First-principles data

H2O adsorbed on bare WC(0001), ending in W, coverage 1.14 per nm², intact by rev-vdW-DF2 => shortest bond from adsorbate O to surface W 2.30 Å
BuPO3H2 adsorbed on bare W(110), non-dissociative adsorption, θ = 0.67 nm⁻² by r2SCAN+rVV10 (remark: at best metastable, as a reacted form is lower in r2SCAN+rVV10) => shortest bond from adsorbate O to surface W 2.24 Å, largest change in P-O bond length on adsorption 0.069 Å, largest change in O-H bond length on adsorption 0.044 Å, largest change in P-C bond length on adsorption -0.014 Å
H₂O adsorbed on the bare W₂N(001) surface (tetragonal, β-Mo₂N structure), non-dissociative adsorption, θ = 0.68 nm⁻² by vdW-DF2 (remark: the surface is metastable, as it has a lower form) => shortest bond from adsorbate O to surface W 2.33 Å
Mo(CO)₆(ads) on bare monoclinic-phase WO₃(001), non-dissociative adsorption, θ = 0.92 nm⁻² by r2SCAN+rVV10 => shortest bond from adsorbate O to surface W 2.59 Å, largest change in Mo-C bond length on adsorption -0.034 Å, largest change in C-O bond length on adsorption 0.014 Å